amorphous Al2O3 on amorphous In3GaZn2O8, O vacancy (charge 0; 2.1 Å into the amorphous Al2O3 from the interface; nearest its centre are Al at 1.5 Å, Al at 1.5 Å and O at 2.6 Å) in a stack; PBEsol on HSE06 geometries (remark: atoms' shifts narrowly missed their lab check; one small model of the interface); initial-state contribution to the defect-induced O 1s binding-energy shift ΔE_B of an individual atom 2.9 Å from the defect center (algebraically 3rd highest of 3 distinct shifts at that distance): -0.07 eV; initial-state O 1s core-level shift (CLS) in binding energy due to the defect for a single atom at 2.9 Å from its centre (2nd highest in value of 3 inequivalent sites there): 0.04 eV; defect-induced chemical shift of the oxygen 1s binding energy (initial state, one atom, highest value among 3 environments at 2.9 Å from the defect centre): 0.15 eV; initial-state Al 2p binding energy shift due to the defect, for a single atom 2.9 Å from the defect centre: -0.02 eV; initial-state Al 2p binding energy shift due to the defect, for a single atom 3.1 Å from the defect centre: 0.02 eV; initial-state Al 2p binding energy shift due to the defect, for a single atom 3.2 Å from the defect centre: -0.01 eV
(101) surface of α-cristobalite SiO2 with 4.9 Q³ silanols/nm², band of the O-H stretch of OH bonded to Si (the higher in wavenumber of 2 such; one mode per cell) at the reacting site after the step O-HfCl3* + Me2NNH2 → O-HfCl2(NHNMe2)* + HCl (earlier: HfCl4 binds at O-H and loses Cl as HCl), simulation cell of 1.6 nm²; rev-vdW-DF2 (remark: such values missed their lab check in r2SCAN+rVV10; the product may have lower forms); harmonic vibrational wavenumber ν̃: 3720 cm⁻¹